Calculations on LaRu2Si2N in I4/mmm with HISS yield a lowest Γ-point phonon frequency excluding acoustic modes (imaginary reported as negative) of 54.56 cm⁻¹. Calculations on RbBaBi in P4/nmm with GGA-PBEsol yield a lowest Γ-point phonon frequency excluding acoustic modes (imaginary reported as negative) of 40.37 cm⁻¹. With GGA-PBEsol, we obtain for MgZnTe2 in P-4m2 a lowest Γ-point phonon frequency excluding acoustic modes (imaginary reported as negative) of 49.14 cm⁻¹. With GGA-PBEsol, we obtain for PbSn3Se4 in Cmmm a lowest Γ-point phonon frequency excluding acoustic modes (imaginary reported as negative) of -29.13 cm⁻¹.